First-principles data

crystal, symmetry, case, method, remark, result
Sb2SSeI2, Pm, "atomically thin sheet, 1 layer", r2SCAN+D3(BJ), doubtful, EA 4.2 eV
NiS2 (nickel disulfide), -, "(100)-oriented slab, about 9 Å thick, with Te for the outermost S", PBEsol, -, mean nearest-neighbor separation 2.207 Å; thickness t measured between outermost atomic centres 9.185 Å; nearest-neighbor distance between a substituted site and the rest of the film 2.451 Å
CsK2CoO2, I4/mmm, "Ba substituting for Cs, 1 in 5", PBEsol, -, substitution energy E_sub 0.4 eV
Fr5HF4, I4/m, "neutral Fr vacancy defect (VFr) (next to 4 F and 2 H), 30-atom cell", r²SCAN, -, total magnetic moment per cell 1 Bohr magnetons; maximum spin magnetic moment on a single atom 0.352 Bohr magnetons
TaSn3S4Se4, P2/m, -, GAM, -, density of states within about 0.4 eV of the Fermi energy 0.172 states/eV per atom
ordered Sn0.4Si0.2Ge0.4(100), C2/m, 9.4 Å film, r²SCAN, -, mean nearest-neighbor separation 2.659 Å; slab thickness between the outermost nuclei 8.922 Å; minimum nearest-neighbour distance 2.542 Å
ordered Ge0.5Si0.5O2(001), P-421m, 11.2 Å film, r²SCAN, -, VBM depth below vacuum 6.7 eV
KInSbH(11-20), R3m, 9.1 Å film, HSE06, -, specific surface energy 0.4 J/m2
InSbSe3, -, "neutral Se vacancy defect (VSe) (next to 3 In and 3 Sb) in a sheet, 20-atom cell", mBEEF, -, VBM depth below vacuum 5.5 eV
TiSiGe, Pm, -, PBEsol, -, G_Hill 99.05 GPa; E_Hill 237.1 GPa; mixing energy relative to TiSi2 and TiGe2 in the Cmcm structure 22.37 meV/atom; polycrystalline Poisson's ratio ν (Hill average) 0.197; longitudinal wave velocity of the polycrystalline aggregate 6.872 km s⁻¹; transverse elastic wave velocity in the polycrystal 4.221 km s⁻¹
ordered CdS0.2Se0.8(100), I-4, 14.3 Å film, r²SCAN, -, EA 4.9 eV
Ge3Sb2Se3Te3, Cm, "In substituting for Ge (site 2 of 3), 1 in 9", r2SCAN+rVV10, -, cell length a 7.056 Å; unit-cell parameter b 4.074 Å; length of lattice vector c 20.94 Å; mean distance between the dopant and its 3 nearest neighbours 2.727 Å; volumetric strain based on volume per atom 0.466 %
La3ScH4I8, Imm2, -, HSE06+D3, -, calculated band gap 3.4 eV
Co2NiGa3, P4/mmm, "(110) surface, 3.9 Å film", PET-OMat-S (machine-learned potential), -, specific surface energy 1.4 J/m2
TiNiSi, F-43m, -, PBEsol, doubtful, mean clamped-ion dielectric constant 21.31; static refractive index n(0) averaged over directions 4.616
BaPtZn, P63/mmc, "Cd substituting for Zn, 1 in 12", r2SCAN+SOC, -, density of states within about 0.4 eV of the Fermi energy 0.420 states/eV per atom